SG4 predicts that Hf substituting for Sc in BaScO3 (Pm-3m) (1 in 8) has a DOS within ~0.4 eV of EF of 0.924 states/eV per atom.